formula & symmetry & case & method & remark & result \\
\hline
Ca4MgAl10C10 & P3m1 & - & r²SCAN & - & density 3.02 g/cm³; energy relative to the most stable decomposition products 71 meV/atom; E_coh per atom 5.14 eV per atom \\
LiPdCrO4 & Imma & gap: own, wavelength: 589, thickness: 200 & r2SCAN+U with independent particles and r2SCAN+U's gap, where absorption reaches 1 per μm & 0.47 eV above the gap & photon energy at α = 1 × 10⁴ cm⁻¹ 1.50 eV \\